Calculations on the reaction Si-CH3 + HBr → Si-Br + CH4 of one molecule with one Si-CH3 bond in low-k organosilicate glass (SiCOH) with a 1:3 CH3:Si ratio (Si30C10O55H30 supercell) (at one 1.84 Å bond picked for a low product, with the attacked Si bonded to 3 O and 1 C, and the leaving C to 3 H and 1 Si at angles of 111°, 111° and 111° to the bond, at the transition state) with r²SCAN+rVV10 (remark: the glass is a bond-switching model) yield an atoms-in-molecules (AIM) charge on the Si undergoing attack of 3.16 e, a Bader charge of the leaving carbon of -0.29 e, a Bader charge on the Br atom of the molecule of -0.68 e and a QTAIM charge of the transferred H atom of -0.07 e.

With r²SCAN+rVV10, we obtain for the reaction La-O + HBr → La-Br + H-O of one molecule with one La-O bond in non-crystalline La2O3 (at one 2.46 Å bond picked as typical, with the attacked La bonded to 7 O, and the leaving O to 4 La at angles of 104°, 106° and 135° to the bond, in the product) (remark: a learned potential made the glass; other bonds change too; the molecule falls apart with no barrier; the attacked bond doesn't fully break) an atoms-in-molecules (AIM) charge on the La undergoing attack of 2.09 e, a Bader charge of the leaving oxygen of -1.33 e, a Bader charge on the Br atom of the molecule of -0.73 e and a QTAIM charge of the transferred H atom of 0.55 e.

Calculations on a metal with a share of the trapped electrons at interstitial H (charge -1; with two electrons trapped on metals) in amorphous mixed oxide of indium, gallium and zinc in the atomic proportions 1:1:2 with r²SCAN ΔSCF (remark: not checked against measurements; a learned potential made the glass; some sites may ionize in a larger cell; most sites include a lasting rearrangement of the glass; most sites are probably less stable than at charge +1) yield a 1σ of the Zn 2p CLS (N = 11 sites with Zn as that atom) of 0.28 eV.

Calculations on the reaction AsH3(g) → AsH2* + H* (dissociative adsorption; AsH2 goes to the In atom and H to the As atom) at a threefold atom at the trench's edge and the dimer atom that it bears (bare In and bare As) on clean β2(2×4)-reconstructed InAs(001) (2.96 nm² cell) with r²SCAN+rVV10 yield a d(As–In) at the TS (bond formed) of 2.71 Å, a d(H–As) at the TS (bond formed) of 1.85 Å, a TS bond length of the As–H bond that is cleaved of 1.79 Å and a lower bound on the imaginary vibrational wavenumber of the transition state of 808 cm-1.

Calculations on a surface W atom (bonded to 10 W, and to C of the adsorbate; level with the adsorbate-free surface's top heavy atom) beside intact adsorbed CF3COOH on pristine W(110) (coverage 0.88 per nm²) with RPBE ΔSCF on r²SCAN+rVV10 geometries (remark: its lab check passed, but had no case like this) yield an E_B(W 4f7/2) (E_F = 0, calibrated to one experimental line) of 31.08 eV and a binding energy offset of the tungsten 4f7/2 photoemission peak from the substrate's own peak of -0.31 eV.

Calculations on Y on Al's site next to a vacancy of O in alpha-Al2O3 (space group R-3c) (charge 0) with r²SCAN (remark: such values missed their lab check) yield an initial-state O 1s BE shift vs. pristine bulk (one atom, 2.3 Å from defect center) of -0.19 eV, an initial-state O 1s BE shift vs. pristine bulk (one atom, 2.4 Å from defect center) of -0.27 eV, an initial-state E_B(defective) − E_B(pristine) for O 1s, averaged over 2 atoms 2.5 Å from the defect center of -0.30 eV, an initial-state E_B(defective) − E_B(pristine) for O 1s, averaged over 3 atoms 2.7 Å from the defect center of 0.25 eV, an initial-state O 1s BE shift vs. pristine bulk (one atom, 2.8 Å from defect center) of 0.09 eV and an initial-state O 1s BE shift vs. pristine bulk (one atom at 3.1 Å from the defect center, lower-valued of 2 distinct environments there) of -0.43 eV.

With ωB97M-V/SMD//B3LYP-D4, we obtain for the intermediate in the aqueous cleavage of the B-O bond of B(OH)F-OSi(OH)3 (a cluster model of borosilicate glass) by H2PO4⁻ (3 further explicit waters, etchant at 1 mol/L, associative path; at this point: adduct) a Wiberg bond order between the central B and the leaving O of 0.81, a q_IAO(central B) of 0.94 e and a partial charge on the leaving oxygen from intrinsic atomic orbital analysis of -0.92 e.

Calculations on an ordered monolayer of the phosphonic acid C10H6F17O3P (R-PO(OH)2 → RPO3H* + ½ H2, R = 1H,1H,2H,2H-perfluorodecyl) on Ta-terminated (0001) face of θ-TaN (2.69 molecules per nm², 1 per cell) with rev-vdW-DF2 (remark: this kind of calculation missed its lab check; such changes were mostly too negative; a packing that reacted further is lower, so the layer may not last) yield a work function shift ΔΦ on coating of -1.87 eV.

Calculations on Mn on Ti's site in tetragonal SrTiO3 (space group I4/mcm) (net spin 4 μB at charge -1 and 5 μB at charge -2) with r²SCAN (remark: one charge would lose its carrier to a band; depends on the cell's size; may include a distortion of the host itself) yield a mass-weighted atomic displacement between the relaxed -1 and -2 charge states of 5.12 amu^½ Å and a maximum atomic displacement between charge states -1 and -2 of 0.27 Å.

Calculations on a surface Hf atom (bonded to 6 O, and to C of the adsorbate; 1.3 Å below the adsorbate-free surface's top heavy atom) beside intact adsorbed hexafluorobutadiene on clean monoclinic HfO2(-111) slab (coverage 0.76 per nm²) with r²SCAN+rVV10 (remark: at best metastable, as a reacted form is lower) yield a Hf-O bond length (min) of 2.05 Å, a distance from Hf to its farthest bonded O neighbor of 2.24 Å and a Hf–C bond length to the adsorbate of 2.39 Å.

Calculations on the H adatom on F-precovered, Si-terminated Mo3Si(110) (8.9 F/nm²) (1.35 nm² cell) with rev-vdW-DF2 (remark: this method missed its lab check on clean surfaces; the surface itself rearranges) yield a formation energy relative to H2(g) of -0.28 eV and an adsorption energy penalty vs. the clean surface (positive = weaker binding) of -0.19 eV.

Calculations on a surface C atom (bonded to H and 3 C; 0.1 Å above the adsorbate-free surface's top heavy atom) beside reacted Hf(NMe2)4 (split into C8H23HfN4 (on C) and H (on C)) on clean diamond C(100)(2×1), symmetric-dimer reconstruction (coverage 0.99 per nm²) with r²SCAN on r²SCAN+rVV10 geometries (remark: other products may be lower) yield a Bader atomic charge q(C) in the electronic ground state of 0.02 e and a Q_Bader of C (final state, incl. core-hole charge) of -0.99 e.

With G₀W₀@r²SCAN + r²SCAN relaxation energies, we obtain for Ta(Mg) in ordered Mg0.25Zn0.75Se (space group P-43m) (an ordered alloy) (remark: spin-orbit coupling matters here, and is left out; less sure for a partly filled d or f shell; an unsure finite-size correction; the host's gap may be too narrow; not converged with the cell's size; not checked against measurements) a (2+/3+) level relative to the valence band maximum of 0.97 eV.

With PBEsol ΔSCF on r²SCAN geometries, we obtain for a Se(Si)-Bi(Si) pair in diamond cubic Si (space group Fd-3m) (charge +1, atom: Bi with 3 Si at 2.63 Å and 1 Se at 3.21 Å, part of the defect) (remark: such values missed their lab check, which had only other elements; one k-point can split like atoms by about 0.3 eV; the frozen core may make Bi's shifts too large) a ΔE_B(Bi 4f) relative to Bi_Si (q = +1) of -0.67 eV.

With LAK on r²SCAN geometries, we obtain for an O atom (bonded to 1 In, 1 Ga and 1 Zn; 3.01 Å from the defect) at an O vacancy (charge 0; the missing O was bonded to 3 In; nearest metals In at 1.4 Å, In at 2.1 Å, In at 2.2 Å, Ga at 3.1 Å and Zn at 3.3 Å) in amorphous mixed oxide of indium, gallium and zinc in the atomic proportions 2:3:1 (remark: such values missed their lab check; a learned potential made the glass) a NQCC C_Q for ¹⁷O of 2.35 MHz.

With G0W0@ωB97X-D3(BJ)//ωB97X-D3(BJ), we obtain for gaseous ReO2H (name: hydridodioxorhenium) (remark: not checked against measurements; a ground state's spin is unsure) a binding energy of occupied level 13, counted from the highest, with levels of like energy grouped of 15.2 eV, a binding energy of occupied level 14, counted from the highest, with levels of like energy grouped of 15.6 eV, a binding energy of occupied level 15, counted from the highest, with levels of like energy grouped of 28.7 eV and a binding energy of occupied level 16, counted from the highest, with levels of like energy grouped of 29.9 eV.

Calculations on an O atom (bonded to 3 In and 1 Ga at 1.86 to 2.56 Å) in amorphous In-Ga oxide (In:Ga = 2:1) (defect-free, quenched sample 3) with r²SCAN (remark: such values missed their lab check; a learned potential made the glass) yield a NQCC C_Q for ¹⁷O of 4.19 MHz and an EFG tensor asymmetry of 0.84.

Calculations on the dissociation of adsorbed BHF2 into adsorbed BHF and F on Rh(100) with harmonic transition-state theory on optB88-vdW//rev-vdW-DF2 (remark: the same calculation in rev-vdW-DF2 missed its lab check on barriers; the path may rise further; only an estimate, as no saddle converged; further bonds break past the saddle) yield a 200 °C forward rate constant, log10(k/s⁻¹) of 7.1, a 300 °C forward rate constant, log10(k/s⁻¹) of 8.0, a 400 °C forward rate constant, log10(k/s⁻¹) of 8.7 and a log10 of the reaction probability per gas-surface collision at 300 °C of -5.3.

Calculations on a Va(O)-F(O) pair in hafnon (HfSiO4) (charge -2, spin 1/2, about Cs symmetry, nucleus: Hf with 6 O at 2.09 to 2.33 Å and 1 F at 2.23 Å, 3.4 Å from the atom with the most spin) with PBEsol on HSE06 geometries (remark: hardly checked against measurements for such a metal; the orbital term is left out, and may be large; the isotropic part lacks core polarization) yield an isotropic hyperfine coupling constant of ¹⁷⁷Hf of -11.3 MHz and a ¹⁷⁷Hf anisotropic hyperfine parameter b (A∥ = a + 2b) of -1.15 MHz.

With r²SCAN, we obtain for an In atom (bonded to 5 O and 1 H; to 6 O without the defect; 1.97 Å from the defect) at interstitial H (charge -1; as H on metal; nearest metals In at 1.9 Å, In at 2.0 Å, Ga at 3.2 Å, Ga at 3.2 Å and In at 3.5 Å) in non-crystalline In-Ga oxide of metal composition In:Ga = 1:2 (remark: such values missed their lab check, which had only other elements; a learned potential made the glass; usually not the lowest form at this charge; includes a lasting rearrangement of the glass) a ¹¹⁵In C_Q of -132 MHz and an EFG tensor asymmetry of 0.24.

With HSE06, we obtain for an Y(Al)-Ti(Al) pair in wurtzite AlN (charge -1, spin 1, about Cs symmetry, nucleus: Ti with 5 N at 2.04 to 2.69 Å, part of the defect and with the most spin) (remark: transition-metal guests' couplings missed their lab check; much of the isotropic part may be the PAW potential's error; the orbital term is left out, and may be large) a smallest-magnitude principal value of the ⁴⁷Ti hyperfine tensor of 19.3 MHz, a principal value of A(⁴⁷Ti) with the second-largest magnitude of 34.7 MHz, a ⁴⁷Ti principal hyperfine coupling constant (largest in magnitude) of 36.4 MHz and a core-polarization (CP) term of the ⁴⁷Ti contact hyperfine interaction of 42.8 MHz.

Calculations on the band of the bend of IrH bonded to 9 Ir (the lower in wavenumber of 2 such; 3 modes per cell) at the reacting site after the step H2 → H* + H* (H2 dissociates at a bond to H) on bare Ir(111) surface (1.0 nm² cell) with r²SCAN+rVV10 (remark: not checked against measurements; the product may have lower forms) yield an IR band intensity per simulation cell (electric field along the surface normal) of 0.0 km/mol.

Calculations on hydroxylated bixbyite In2O3(111) (3.4 bridging OH per nm²) with adsorbed SiH2I2 (coverage 0.56 per nm², intact) with r²SCAN+rVV10 (remark: at best metastable, as a reacted form is lower in r2SCAN+rVV10) yield a shortest bond from adsorbate I to surface In of 3.02 Å, a shortest bond from adsorbate Si to surface O of 1.76 Å, a largest I-Si bond length change, adsorbed minus free molecule of 0.244 Å and a largest Si-H bond length change, adsorbed minus free molecule of 0.008 Å.

With optB88-vdW//rev-vdW-DF2, we obtain for Cl adatom on Si-terminated CoSi2(111) at an Cl precoverage of 9.9 nm⁻² (1.12 nm² cell) (remark: the same calculation in rev-vdW-DF2 missed its lab check on clean surfaces; the surface itself rearranges; the layer rearranges into a lower form than its reference; the layer has a lower arrangement that the search missed; may include a further rebuilding of the surface) a binding energy to the surface (negative if bound) of -2.61 eV.

With r²SCAN+rVV10, we obtain for HfO2:La (Pca2₁, 6.25% cation-site substitution, 1.56% of O sites vacant for charge balance) ((111) film at -1% biaxial strain, one quasi-random Hf30La2O63 cell, lowest unconstrained path found for polarization reversal in 32 formula units) (remark: not checked against measurements) an energy barrier to polarisation reversal, ΔE_b of 39.8 meV per formula unit.

With HSE06, we obtain for Al on Si's site next to C on Si's site in β-Si3N4 (space group P63/m) (net spin 2 μB at charge +1 and 1 μB at charge 0) (remark: the same atoms are lower as another defect; from an extrapolated curve; such barriers missed their lab check, and real ones can be far lower) a Marcus barrier for hole capture in charge state 0 of 0.15 eV.

Calculations on a Zr(Sc)-N(O) pair in C-type Sc2O3 (charge -2, on the Sc site with 6 O at 2.08 to 2.16 Å, atom: N with 3 Sc at 2.07 to 2.10 Å and 1 Zr at 2.10 Å, part of the defect) with HSE06 ΔSCF on r²SCAN geometries (remark: such values missed their lab check) yield a ΔE_B(N 1s) relative to N_O (q = -1) of 0.07 eV.

With rev-vdW-DF2, we obtain for N adatom defect on a suspended 1T-ZrS2 monolayer (remark: the same atoms are lower as another defect; such values missed their lab check) a (0/+) level relative to the valence band maximum of 0.37 eV, a (0/+) level's depth below the conduction band minimum of 0.77 eV, an ε(+1/0) vs. vacuum of -6.22 eV, a (-/0) level relative to the valence band maximum of 0.86 eV, a (-/0) level's depth below the conduction band minimum of 0.28 eV and an ε(0/-1) vs. vacuum of -5.74 eV.

Calculations on the band of the Ru-O stretch of O bonded to Ru (one mode per cell) at the reacting site after the step RuO4 → RuO3* + O* on bare Ru(0001) (1.0 nm² cell) with r²SCAN+rVV10 (remark: not checked against measurements; the product may have lower forms) yield an IR band intensity per simulation cell (electric field along the surface normal) of 78 km/mol.

With r²SCAN, we obtain for Ru substituting for Ni at the Σ9 (221)[1-10] symmetric tilt grain boundary in CsCl-type NiAl (1.35 solute atoms per nm²) (remark: not checked against measurements; a lower structure may exist; the solute's site lies off the boundary plane) a lowest segregation energy relative to the same kind of site in bulk NiAl (negative if bound) of 0.07 eV.

Calculations on the reaction Cu(hfac)(vtms)* → Cu(hfac)* + vtms* on Al/Cu-terminated η2-CuAl(001) (axes b < c < a) (hfac: hexafluoroacetylacetonate, vtms: vinyltrimethylsilane, SiC5H12) with harmonic transition-state theory on rev-vdW-DF2 (remark: this method missed its lab check on barriers; it probably has a faster way to split; only an estimate, as no saddle converged) yield a 200 °C forward rate constant, log10(k/s⁻¹) of 6.9, a 300 °C forward rate constant, log10(k/s⁻¹) of 8.0, a 400 °C forward rate constant, log10(k/s⁻¹) of 8.8, a log10 of the reverse rate constant in s⁻¹ at 300 °C, per site at unit coverages of 2.9 and a log10 of the reaction probability per gas-surface collision at 300 °C of 0.0.

With r²SCAN, we obtain for Ni on Al's site in Al (space group Fm-3m) (remark: not checked against measurements) a dissolution energy of Ni, referenced to bulk Ni of -0.79 eV.